Relaxed structures from a DFT study of Ir(cyclo[CCH2CH2CHCHCH2CH2CH])Cp adsorbed on Ir(100)

They can include metastable forms and reference structures, such as a clean host or a free molecule. Learned potentials proposed many of the starting structures, and made any amorphous part.

A slab (C13H16Ir126), relaxed in rev-vdW-DF2 with the first 75 atoms held:
155
Lattice="13.643 0 0 0 13.643 0 0 0 27.5" pbc="T T F"
Ir 0 0 6
Ir 2.729 0 6
Ir 5.457 0 6
Ir 8.186 0 6
Ir 10.914 0 6
Ir 0 2.729 6
Ir 2.729 2.729 6
Ir 5.457 2.729 6
Ir 8.186 2.729 6
Ir 10.914 2.729 6
Ir 0 5.457 6
Ir 2.729 5.457 6
Ir 5.457 5.457 6
Ir 8.186 5.457 6
Ir 10.914 5.457 6
Ir 0 8.186 6
Ir 2.729 8.186 6
Ir 5.457 8.186 6
Ir 8.186 8.186 6
Ir 10.914 8.186 6
Ir 0 10.914 6
Ir 2.729 10.914 6
Ir 5.457 10.914 6
Ir 8.186 10.914 6
Ir 10.914 10.914 6
Ir 1.364 1.364 7.929
Ir 4.093 1.364 7.929
Ir 6.822 1.364 7.929
Ir 9.55 1.364 7.929
Ir 12.279 1.364 7.929
Ir 1.364 4.093 7.929
Ir 4.093 4.093 7.929
Ir 6.822 4.093 7.929
Ir 9.55 4.093 7.929
Ir 12.279 4.093 7.929
Ir 1.364 6.822 7.929
Ir 4.093 6.822 7.929
Ir 6.822 6.822 7.929
Ir 9.55 6.822 7.929
Ir 12.279 6.822 7.929
Ir 1.364 9.55 7.929
Ir 4.093 9.55 7.929
Ir 6.822 9.55 7.929
Ir 9.55 9.55 7.929
Ir 12.279 9.55 7.929
Ir 1.364 12.279 7.929
Ir 4.093 12.279 7.929
Ir 6.822 12.279 7.929
Ir 9.55 12.279 7.929
Ir 12.279 12.279 7.929
Ir 0 0 9.859
Ir 2.729 0 9.859
Ir 5.457 0 9.859
Ir 8.186 0 9.859
Ir 10.914 0 9.859
Ir 0 2.729 9.859
Ir 2.729 2.729 9.859
Ir 5.457 2.729 9.859
Ir 8.186 2.729 9.859
Ir 10.914 2.729 9.859
Ir 0 5.457 9.859
Ir 2.729 5.457 9.859
Ir 5.457 5.457 9.859
Ir 8.186 5.457 9.859
Ir 10.914 5.457 9.859
Ir 0 8.186 9.859
Ir 2.729 8.186 9.859
Ir 5.457 8.186 9.859
Ir 8.186 8.186 9.859
Ir 10.914 8.186 9.859
Ir 0 10.914 9.859
Ir 2.729 10.914 9.859
Ir 5.457 10.914 9.859
Ir 8.186 10.914 9.859
Ir 10.914 10.914 9.859
Ir 1.366 1.371 11.803
Ir 4.089 1.365 11.804
Ir 6.821 1.366 11.802
Ir 9.552 1.364 11.812
Ir 12.28 1.371 11.805
Ir 1.362 4.091 11.809
Ir 4.088 4.09 11.805
Ir 6.824 4.093 11.809
Ir 9.545 4.095 11.811
Ir 12.277 4.093 11.807
Ir 1.363 6.812 11.796
Ir 4.086 6.815 11.812
Ir 6.821 6.811 11.814
Ir 9.538 6.835 11.826
Ir 12.279 6.812 11.794
Ir 4.079 9.546 11.8
Ir 6.851 9.542 11.828
Ir 12.267 9.543 11.815
Ir 1.361 9.552 11.792
Ir 1.368 12.29 11.794
Ir 4.091 12.284 11.813
Ir 6.826 12.283 11.819
Ir 12.273 12.283 11.805
Ir 9.542 9.566 11.875
Ir 9.546 12.262 11.854
Ir 0.008 0.012 13.622
Ir 2.728 0.003 13.628
Ir 5.455 0.022 13.626
Ir 8.176 0.013 13.634
Ir 10.922 0.028 13.626
Ir -0.001 2.731 13.627
Ir 2.728 2.728 13.628
Ir 5.456 2.728 13.626
Ir 8.183 2.726 13.63
Ir 10.914 2.737 13.628
Ir 5.451 5.437 13.626
Ir 8.18 5.446 13.636
Ir 2.725 5.456 13.628
Ir 10.916 5.458 13.621
Ir 13.641 5.458 13.629
Ir 10.927 8.143 13.643
Ir 0.004 8.169 13.613
Ir 2.701 8.183 13.617
Ir 5.437 8.186 13.63
Ir 0.034 10.927 13.601
Ir 2.711 10.915 13.611
Ir 5.435 10.903 13.627
Ir 8.141 8.158 13.832
Ir 8.124 10.914 13.803
Ir 11.029 10.991 13.77
C 5.72 8.771 15.632
Ir 9.725 9.531 15.576
C 5.681 10.277 15.625
C 7.153 8.376 15.835
H 13.181 8.575 15.848
C 7.09 10.747 15.797
C 11.251 10.975 15.817
H 13.409 10.875 15.923
H 9.493 12.204 16.135
H 4.958 8.247 16.226
H 4.892 10.768 16.211
H 7.323 7.412 16.329
H 7.209 11.736 16.252
H 11.225 7.297 16.402
C 7.827 9.59 16.412
C 12.526 10.537 16.517
C 10.132 11.435 16.581
C 11.239 8.347 16.715
C 12.595 9.012 16.692
H 7.824 9.621 17.517
H 12.611 11.066 17.481
H 13.159 8.745 17.605
C 10.2 8.792 17.574
H 9.448 8.042 17.838
C 10.049 11.316 18.089
H 9.013 11.557 18.375
C 10.409 9.905 18.605
H 10.678 12.086 18.573
H 11.457 9.875 18.941
H 9.804 9.68 19.495

A slab (C13H16Ir126), relaxed in rev-vdW-DF2 with the first 75 atoms held:
155
Lattice="13.643 0 0 0 13.643 0 0 0 27.5" pbc="T T F"
Ir 0 0 6
Ir 2.729 0 6
Ir 5.457 0 6
Ir 8.186 0 6
Ir 10.914 0 6
Ir 0 2.729 6
Ir 2.729 2.729 6
Ir 5.457 2.729 6
Ir 8.186 2.729 6
Ir 10.914 2.729 6
Ir 0 5.457 6
Ir 2.729 5.457 6
Ir 5.457 5.457 6
Ir 8.186 5.457 6
Ir 10.914 5.457 6
Ir 0 8.186 6
Ir 2.729 8.186 6
Ir 5.457 8.186 6
Ir 8.186 8.186 6
Ir 10.914 8.186 6
Ir 0 10.914 6
Ir 2.729 10.914 6
Ir 5.457 10.914 6
Ir 8.186 10.914 6
Ir 10.914 10.914 6
Ir 1.364 1.364 7.929
Ir 4.093 1.364 7.929
Ir 6.822 1.364 7.929
Ir 9.55 1.364 7.929
Ir 12.279 1.364 7.929
Ir 1.364 4.093 7.929
Ir 4.093 4.093 7.929
Ir 6.822 4.093 7.929
Ir 9.55 4.093 7.929
Ir 12.279 4.093 7.929
Ir 1.364 6.822 7.929
Ir 4.093 6.822 7.929
Ir 6.822 6.822 7.929
Ir 9.55 6.822 7.929
Ir 12.279 6.822 7.929
Ir 1.364 9.55 7.929
Ir 4.093 9.55 7.929
Ir 6.822 9.55 7.929
Ir 9.55 9.55 7.929
Ir 12.279 9.55 7.929
Ir 1.364 12.279 7.929
Ir 4.093 12.279 7.929
Ir 6.822 12.279 7.929
Ir 9.55 12.279 7.929
Ir 12.279 12.279 7.929
Ir 0 0 9.859
Ir 2.729 0 9.859
Ir 5.457 0 9.859
Ir 8.186 0 9.859
Ir 10.914 0 9.859
Ir 0 2.729 9.859
Ir 2.729 2.729 9.859
Ir 5.457 2.729 9.859
Ir 8.186 2.729 9.859
Ir 10.914 2.729 9.859
Ir 0 5.457 9.859
Ir 2.729 5.457 9.859
Ir 5.457 5.457 9.859
Ir 8.186 5.457 9.859
Ir 10.914 5.457 9.859
Ir 0 8.186 9.859
Ir 2.729 8.186 9.859
Ir 5.457 8.186 9.859
Ir 8.186 8.186 9.859
Ir 10.914 8.186 9.859
Ir 0 10.914 9.859
Ir 2.729 10.914 9.859
Ir 5.457 10.914 9.859
Ir 8.186 10.914 9.859
Ir 10.914 10.914 9.859
Ir 1.36 1.353 11.829
Ir 4.099 1.362 11.804
Ir 6.821 1.361 11.808
Ir 9.555 1.359 11.823
Ir 1.366 4.098 11.808
Ir 4.102 4.098 11.798
Ir 6.818 4.093 11.804
Ir 9.546 4.085 11.803
Ir 12.269 4.08 11.813
Ir 1.369 6.822 11.814
Ir 4.095 6.823 11.804
Ir 6.821 6.824 11.807
Ir 9.553 6.809 11.808
Ir 12.288 6.811 11.811
Ir 1.367 9.548 11.817
Ir 4.092 9.547 11.803
Ir 6.818 9.545 11.804
Ir 9.539 9.543 11.808
Ir 12.28 9.538 11.802
Ir 1.364 12.286 11.829
Ir 4.092 12.278 11.805
Ir 6.819 12.278 11.807
Ir 9.542 12.283 11.818
Ir 12.277 12.301 11.818
Ir 12.281 1.35 11.854
Ir 2.764 2.733 13.609
Ir 5.463 2.728 13.626
Ir 8.18 2.73 13.627
Ir 2.746 5.463 13.627
Ir 5.454 5.458 13.625
Ir 8.165 5.457 13.626
Ir 10.867 5.479 13.64
Ir 2.729 8.187 13.63
Ir 5.455 8.186 13.628
Ir 8.186 8.185 13.629
Ir 10.912 8.182 13.616
Ir 13.641 8.175 13.63
Ir 2.748 10.91 13.629
Ir 5.455 10.912 13.627
Ir 8.165 10.91 13.625
Ir 10.917 10.905 13.63
Ir 13.629 10.909 13.645
Ir 2.747 13.64 13.635
Ir 5.455 13.642 13.629
Ir 8.166 13.639 13.631
Ir 10.848 2.722 13.674
Ir 0.086 2.774 13.676
Ir 13.633 5.45 13.694
Ir 0.002 13.606 13.792
Ir 10.897 13.615 13.778
H 11.081 4.679 15.324
Ir 12.34 1.737 15.623
C 0.05 3.368 15.631
C 11.494 11.294 15.623
C 13 11.296 15.634
C 13.251 4.798 15.717
C 11.052 12.723 15.772
C 13.428 12.727 15.808
C 11.827 5.088 16.125
H 10.988 10.54 16.242
H 10.075 12.874 16.244
H 0.307 5.396 16.33
H 11.67 6.166 16.267
H 13.497 10.537 16.255
H 0.749 12.876 16.307
H 1.579 2.039 16.418
C 12.225 13.444 16.381
C 1.115 3.012 16.646
H 1.916 3.775 16.669
C 11.455 2.806 17.346
C 11.27 4.31 17.334
H 10.197 4.542 17.405
H 12.179 13.405 17.484
H 10.538 2.248 17.572
C 12.678 2.193 17.758
C 0.341 2.941 17.98
H 11.746 4.73 18.241
H 12.591 1.273 18.335
H 0.144 3.965 18.346
H 0.941 2.433 18.749

A slab (C13H16Ir126), relaxed in rev-vdW-DF2 with the first 75 atoms held:
155
Lattice="13.643 0 0 0 13.643 0 0 0 27.5" pbc="T T F"
Ir 0 0 6
Ir 2.729 0 6
Ir 5.457 0 6
Ir 8.186 0 6
Ir 10.914 0 6
Ir 0 2.729 6
Ir 2.729 2.729 6
Ir 5.457 2.729 6
Ir 8.186 2.729 6
Ir 10.914 2.729 6
Ir 0 5.457 6
Ir 2.729 5.457 6
Ir 5.457 5.457 6
Ir 8.186 5.457 6
Ir 10.914 5.457 6
Ir 0 8.186 6
Ir 2.729 8.186 6
Ir 5.457 8.186 6
Ir 8.186 8.186 6
Ir 10.914 8.186 6
Ir 0 10.914 6
Ir 2.729 10.914 6
Ir 5.457 10.914 6
Ir 8.186 10.914 6
Ir 10.914 10.914 6
Ir 1.364 1.364 7.929
Ir 4.093 1.364 7.929
Ir 6.822 1.364 7.929
Ir 9.55 1.364 7.929
Ir 12.279 1.364 7.929
Ir 1.364 4.093 7.929
Ir 4.093 4.093 7.929
Ir 6.822 4.093 7.929
Ir 9.55 4.093 7.929
Ir 12.279 4.093 7.929
Ir 1.364 6.822 7.929
Ir 4.093 6.822 7.929
Ir 6.822 6.822 7.929
Ir 9.55 6.822 7.929
Ir 12.279 6.822 7.929
Ir 1.364 9.55 7.929
Ir 4.093 9.55 7.929
Ir 6.822 9.55 7.929
Ir 9.55 9.55 7.929
Ir 12.279 9.55 7.929
Ir 1.364 12.279 7.929
Ir 4.093 12.279 7.929
Ir 6.822 12.279 7.929
Ir 9.55 12.279 7.929
Ir 12.279 12.279 7.929
Ir 0 0 9.859
Ir 2.729 0 9.859
Ir 5.457 0 9.859
Ir 8.186 0 9.859
Ir 10.914 0 9.859
Ir 0 2.729 9.859
Ir 2.729 2.729 9.859
Ir 5.457 2.729 9.859
Ir 8.186 2.729 9.859
Ir 10.914 2.729 9.859
Ir 0 5.457 9.859
Ir 2.729 5.457 9.859
Ir 5.457 5.457 9.859
Ir 8.186 5.457 9.859
Ir 10.914 5.457 9.859
Ir 0 8.186 9.859
Ir 2.729 8.186 9.859
Ir 5.457 8.186 9.859
Ir 8.186 8.186 9.859
Ir 10.914 8.186 9.859
Ir 0 10.914 9.859
Ir 2.729 10.914 9.859
Ir 5.457 10.914 9.859
Ir 8.186 10.914 9.859
Ir 10.914 10.914 9.859
Ir 1.368 1.368 11.82
Ir 4.083 1.366 11.817
Ir 6.808 1.372 11.809
Ir 9.55 1.371 11.82
Ir 12.265 1.361 11.827
Ir 1.363 4.094 11.806
Ir 4.09 4.089 11.807
Ir 6.815 4.094 11.802
Ir 9.549 4.096 11.805
Ir 12.273 4.096 11.806
Ir 1.363 6.817 11.804
Ir 4.096 6.812 11.802
Ir 6.82 6.819 11.804
Ir 9.553 6.825 11.804
Ir 12.28 6.825 11.809
Ir 1.356 9.545 11.805
Ir 4.11 9.521 11.792
Ir 6.825 9.54 11.809
Ir 9.571 9.555 11.834
Ir 1.348 12.291 11.793
Ir 4.096 12.286 11.794
Ir 6.806 12.28 11.798
Ir 9.567 12.275 11.816
Ir 12.258 12.271 11.846
Ir 12.285 9.575 11.863
Ir 5.434 -0.001 13.621
Ir 2.727 2.734 13.635
Ir 5.452 2.729 13.629
Ir 10.906 2.748 13.631
Ir 13.641 2.74 13.62
Ir 8.176 2.751 13.624
Ir 2.729 5.449 13.627
Ir -0.001 5.459 13.628
Ir 5.457 5.454 13.627
Ir 8.185 5.458 13.625
Ir 10.914 5.461 13.629
Ir 0.012 8.178 13.632
Ir 2.74 8.16 13.618
Ir 5.46 8.182 13.628
Ir 8.185 8.164 13.627
Ir 10.916 8.169 13.64
Ir 2.752 10.895 13.591
Ir 5.441 10.909 13.61
Ir 8.16 10.923 13.637
Ir 8.157 13.641 13.622
Ir 13.614 0.039 13.656
Ir 2.698 13.614 13.684
Ir 10.85 0.019 13.792
Ir 0.146 10.915 13.794
Ir 10.853 10.89 13.809
C 1.707 11.336 15.3
Ir 12.48 12.34 15.527
C 8.44 11.564 15.638
C 2.277 12.712 15.599
C 8.448 13.068 15.628
C 9.858 11.12 15.793
C 9.876 13.502 15.784
H 3.281 12.5 16.019
H 0.85 0.676 16.057
H 2.226 9.386 16.054
H 7.667 11.063 16.234
H 7.685 13.584 16.226
H 10.034 0.83 16.264
H 13.566 9.169 16.296
H 10.009 10.15 16.281
C 10.606 12.313 16.345
C 1.749 10.313 16.427
C 1.613 0.062 16.564
H 2.395 0.765 16.898
C 0.377 9.913 16.982
H 2.401 10.698 17.228
C 13.015 11.007 17.199
H 12.052 10.601 17.532
H 10.651 12.309 17.453
C 13.257 12.369 17.545
C 0.958 13.044 17.791
H 0.525 9.377 17.94
H 12.456 12.841 18.125
H 1.661 12.338 18.262
H 0.782 0.2 18.528

A slab (C13H16Ir126), relaxed in rev-vdW-DF2 with the first 75 atoms held:
155
Lattice="13.643 0 0 0 13.643 0 0 0 27.5" pbc="T T F"
Ir 0 0 6
Ir 2.729 0 6
Ir 5.457 0 6
Ir 8.186 0 6
Ir 10.914 0 6
Ir 0 2.729 6
Ir 2.729 2.729 6
Ir 5.457 2.729 6
Ir 8.186 2.729 6
Ir 10.914 2.729 6
Ir 0 5.457 6
Ir 2.729 5.457 6
Ir 5.457 5.457 6
Ir 8.186 5.457 6
Ir 10.914 5.457 6
Ir 0 8.186 6
Ir 2.729 8.186 6
Ir 5.457 8.186 6
Ir 8.186 8.186 6
Ir 10.914 8.186 6
Ir 0 10.914 6
Ir 2.729 10.914 6
Ir 5.457 10.914 6
Ir 8.186 10.914 6
Ir 10.914 10.914 6
Ir 1.364 1.364 7.929
Ir 4.093 1.364 7.929
Ir 6.822 1.364 7.929
Ir 9.55 1.364 7.929
Ir 12.279 1.364 7.929
Ir 1.364 4.093 7.929
Ir 4.093 4.093 7.929
Ir 6.822 4.093 7.929
Ir 9.55 4.093 7.929
Ir 12.279 4.093 7.929
Ir 1.364 6.822 7.929
Ir 4.093 6.822 7.929
Ir 6.822 6.822 7.929
Ir 9.55 6.822 7.929
Ir 12.279 6.822 7.929
Ir 1.364 9.55 7.929
Ir 4.093 9.55 7.929
Ir 6.822 9.55 7.929
Ir 9.55 9.55 7.929
Ir 12.279 9.55 7.929
Ir 1.364 12.279 7.929
Ir 4.093 12.279 7.929
Ir 6.822 12.279 7.929
Ir 9.55 12.279 7.929
Ir 12.279 12.279 7.929
Ir 0 0 9.859
Ir 2.729 0 9.859
Ir 5.457 0 9.859
Ir 8.186 0 9.859
Ir 10.914 0 9.859
Ir 0 2.729 9.859
Ir 2.729 2.729 9.859
Ir 5.457 2.729 9.859
Ir 8.186 2.729 9.859
Ir 10.914 2.729 9.859
Ir 0 5.457 9.859
Ir 2.729 5.457 9.859
Ir 5.457 5.457 9.859
Ir 8.186 5.457 9.859
Ir 10.914 5.457 9.859
Ir 0 8.186 9.859
Ir 2.729 8.186 9.859
Ir 5.457 8.186 9.859
Ir 8.186 8.186 9.859
Ir 10.914 8.186 9.859
Ir 0 10.914 9.859
Ir 2.729 10.914 9.859
Ir 5.457 10.914 9.859
Ir 8.186 10.914 9.859
Ir 10.914 10.914 9.859
Ir 1.349 1.363 11.836
Ir 4.086 1.368 11.809
Ir 6.819 1.366 11.805
Ir 9.537 1.365 11.805
Ir 12.297 1.364 11.818
Ir 1.355 4.087 11.828
Ir 4.097 4.098 11.813
Ir 6.815 4.098 11.815
Ir 9.546 4.102 11.807
Ir 12.281 4.098 11.822
Ir 1.362 6.822 11.808
Ir 4.093 6.825 11.803
Ir 6.822 6.823 11.806
Ir 9.546 6.824 11.803
Ir 12.278 6.823 11.806
Ir 1.362 9.546 11.805
Ir 4.096 9.548 11.803
Ir 6.821 9.55 11.807
Ir 9.546 9.55 11.803
Ir 12.277 9.551 11.806
Ir 1.357 12.284 11.832
Ir 4.093 12.274 11.811
Ir 6.815 12.272 11.808
Ir 9.543 12.271 11.812
Ir 12.286 12.278 11.827
Ir 10.897 0.011 13.642
Ir 8.177 2.735 13.615
Ir 10.905 2.724 13.637
Ir 2.733 5.467 13.622
Ir 5.457 5.472 13.631
Ir 8.184 5.46 13.628
Ir 10.908 5.477 13.627
Ir 13.638 5.473 13.631
Ir 2.729 8.186 13.627
Ir 5.456 8.186 13.627
Ir 8.184 8.186 13.627
Ir 10.912 8.187 13.626
Ir 13.641 8.186 13.629
Ir 2.734 10.903 13.62
Ir 5.46 10.902 13.627
Ir 8.183 10.913 13.629
Ir 10.907 10.895 13.628
Ir 13.64 10.893 13.636
Ir 8.176 13.641 13.618
Ir 5.458 0.01 13.718
Ir 5.453 2.732 13.676
Ir 2.737 2.782 13.669
Ir 2.745 13.586 13.656
Ir 13.604 2.74 13.785
Ir 13.581 13.607 13.791
C 5.167 0.578 15.541
Ir 1.672 1.385 15.481
C 11.27 0.635 15.638
C 11.287 2.14 15.636
C 5.396 2.02 15.703
C 12.687 0.185 15.803
C 12.718 2.561 15.806
H 6.47 2.093 15.985
H 3.831 3.481 16.023
H 3.286 12.067 16.075
H 10.498 0.143 16.247
H 10.529 2.653 16.244
H 12.883 3.529 16.292
H 12.833 12.854 16.286
C 13.448 1.364 16.356
H 5.599 12.378 16.485
C 4.562 2.921 16.632
C 4.98 13.269 16.684
C 3.546 12.753 16.907
H 5.245 3.682 17.046
C 2.429 0.103 17.088
H 1.508 13.232 17.401
H 13.534 1.35 17.462
C 2.518 1.476 17.473
H 5.363 0.092 17.606
C 3.777 2.282 17.788
H 3.571 12.116 17.812
H 1.679 1.824 18.086
H 4.444 1.682 18.43
H 3.449 3.126 18.414
